formula & space group & method & remark & result \\
\hline
Ni2CuC2 & P-3m1 & r2SCAN meta-GGA & the magnetic order is undecided & maximum magnetic moment on an individual atom 0.79 Bohr magnetons; spontaneous magnetization 0.00 T; magnitude of the spin polarization at the Fermi level 0.00 %; E(lowest non-FM order) − E(FM) -1 meV per magnetic atom \\
Rb2PaCl6 & Fm-3m & HSEsol & - & maximum magnetic moment on an individual atom 0.89 Bohr magnetons; spontaneous magnetization 0.04 T; E(lowest non-FM order) − E(FM) 0.0 meV per magnetic atom \\
CaZrAs & Cmme & r2SCAN meta-GGA & - & maximum magnetic moment on an individual atom 0.26 Bohr magnetons; spontaneous magnetization 0.00 T; magnitude of the spin polarization at the Fermi level 0.00 %; E(lowest non-FM order) − E(FM) -9 meV per magnetic atom \\
NaFe4In2SbO12 & P21/c & r²SCAN+U & - & maximum magnetic moment on an individual atom 3.88 Bohr magnetons; spontaneous magnetization 0.00 T; E(lowest non-FM order) − E(FM) -199 meV per magnetic atom \\